First-principles data

| formula | space group | case | functional | remark | result |
|---|---|---|---|---|---|
| Ge4H | - | sheet, with Br for the outermost H | DFT-HSE06 | - | computed direct band gap 0.674 eV |
| SnSiGe2(10-10) | P6_3mc, #186 | 3.6 Å thick hydrogen-passivated film | DFT-PBEsol | - | ionization energy 4.8 eV |
| Ge3Si3N8 | Cc | Sb substituting for Ge (site 1 of 3), 1 in 6 | DFT (LDA) | doubtful: it includes the strain energy of another functional's geometry | ΔE_sub 4.1 eV |
| MgZnSe2 | P3m1 | - | DFT-PBE | - | mean atomic volume 25 A^3/atom |
| Mg2Zn | C2/c | (001) surface, 5.0 Å film | DFT (LDA) | - | work function 3.9 eV |
| Zn4Hg4S4TeSe3 | P3m1, #156 | - | DFT-PBE | - | mean atomic volume 26 A^3/atom |
| Sb4SeTe5 | P-1, #2 | neutral interstitial Se, 30-site supercell | r2SCAN+D4 | - | computed ε(lowest unoccupied) − ε(highest occupied) 0.000 eV |
| alpha-lead(II) oxide | P4/nmm, #129 | nanosheet, number of layers: 4 | DFT (LDA) | - | ionization energy 4.5 eV |
| orthorhombic iron disulfide | - | Cl atom occupying a S lattice site, 1 of 16 replaced | DFT-r2SCAN | - | computed ε(lowest unoccupied) − ε(highest occupied) 0.461 eV |
| InAl2P2As(1 0 0) | Imm2, #44 | 6.0 Å slab | PET-OMat-S (machine-learned potential) | - | surface energy σ 0.7 J m-2 |
| Pb2HfZrO6 | R3m, #160 | - | DFT-PBE | - | length of lattice vector a 5.914 Å; lattice constant c 14.75 Å |
| m-zirconia | - | Nb atom occupying a Zr lattice site, 1 of 8 replaced | DFT (LDA) | - | total spin magnetic moment of the cell 1 Bohr magnetons; maximum local spin moment 0.553 Bohr magnetons |